Simulation summary

crystal, symmetry, theory, formation energy from the elements [eV/atom]
Mg2Ge2PSbAs2, #5, DFT (PBEsol), -0.19